Simulation summary

DFT-HSE06 predicts that Ga3NP2 [Imm2] has a calculated widest band gap in the vicinity of the Fermi level of 1.163 eV and a calculated occupied-unoccupied gap of 1.163 eV. MGGAC predicts that InGaPSb [I2_12_12_1, no. 24] has a calculated widest band gap in the vicinity of the Fermi level of 1.459 eV and a calculated occupied-unoccupied gap of 1.459 eV. B3LYP gives rubidium replacing potassium (next to 7 K and 4 P) in K5AuP2 [P6_3/mmc, no. 194] (1 of 30 replaced) a calculated widest band gap in the vicinity of the Fermi level of 1.558 eV and a calculated occupied-unoccupied gap of 1.558 eV. DFT-HSE06 gives chromium replacing nickel in Ba3NiO4 [R-3c, no. 167] (1 of 4 replaced) (remark: doubtful) a calculated widest band gap in the vicinity of the Fermi level of 1.411 eV. AM05+U gives tin replacing tellurium in chalcopyrite CuAlTe2 (1 of 16 replaced) a calculated widest band gap in the vicinity of the Fermi level of 0.794 eV and a calculated occupied-unoccupied gap of 0.000 eV. When undoped CuAlTe2 (I-42d) is measured, the band gap is 2.06 eV (approximate). r2SCAN+rVV10 predicts that strontium replacing lutetium in zircon-type LuVO4 (1 of 6 replaced) has a calculated widest band gap in the vicinity of the Fermi level of 3.247 eV and a calculated occupied-unoccupied gap of 0.000 eV. In the lab, undoped LuVO4 (I41/amd) shows a band gap of 3.8 eV (single crystal). GFN1-xTB (tight binding) predicts that a sheet of NbW2Mo2S10 has a calculated widest band gap in the vicinity of the Fermi level of 1.246 eV and a calculated occupied-unoccupied gap of 0.000 eV. DFT-HSE06 gives rhenium replacing molybdenum (10-fold site) in WMoS2Te2 [Pmm2, no. 25] (1 of 4 replaced) a calculated widest band gap in the vicinity of the Fermi level of 0.297 eV and a calculated occupied-unoccupied gap of 0.000 eV. DFT-HSE06 predicts that a neutral vacant oxygen site (site 2 of 3) in BaTiAs2O8 [C2/m, no. 12] (supercell size: 36 atoms) has a calculated widest band gap in the vicinity of the Fermi level of 3.971 eV and a calculated occupied-unoccupied gap of 3.971 eV. DFT-PBEsol predicts that a neutral platinum-on-titanium antisite defect (site 1 of 4) in Ti4Pt4GeSi3 [R3m, no. 160] (supercell size: 36 atoms) has a calculated widest band gap in the vicinity of the Fermi level of 0.281 eV and a calculated occupied-unoccupied gap of 0.195 eV. DFT-HSE06 gives selenium replacing phosphorus (site 1 of 4) in In3GaP2As2 [R3m, no. 160] (1 of 12 replaced) a calculated widest band gap in the vicinity of the Fermi level of 0.430 eV and a calculated occupied-unoccupied gap of 0.000 eV. DFT-r2SCAN predicts that silicon replacing oxygen (next to 1 Ti) in BaTiO3 [Pm, no. 6] (1 of 18 replaced) has a calculated widest band gap in the vicinity of the Fermi level of 1.389 eV and a calculated occupied-unoccupied gap of 0.616 eV. In the lab, BaTiO3 (perovskite) shows a band gap of 3.2 eV (approximate, undoped). HSE12s predicts that a two-dimensional crystal of Si2Se has a calculated widest band gap in the vicinity of the Fermi level of 0.704 eV and a calculated occupied-unoccupied gap of 0.704 eV. r2SCANh gives Na3Ag3Mn3Te5S [Cm, no. 8] (near pair) (remark: not the ground state) a calculated widest band gap in the vicinity of the Fermi level of 1.371 eV, a calculated occupied-unoccupied gap of 1.371 eV, a total spin magnetic moment of the cell of 30 μB and a largest local spin magnetic moment μ_spin of 4.625 μB. DD-r2SCANH predicts that yttrium replacing calcium in CaTiF6 [C2/m, no. 12] (1 of 4 replaced) (remark: doubtful: the k-mesh, or the interpolation on it, may be too coarse) has a calculated widest band gap in the vicinity of the Fermi level of 6.950 eV and a calculated occupied-unoccupied gap of 0.000 eV. mBJ predicts that wurtzite CdSe has a calculated widest band gap in the vicinity of the Fermi level of 1.963 eV and a calculated occupied-unoccupied gap of 1.963 eV. In the lab, it shows a band gap of 1.7 eV (hexagonal).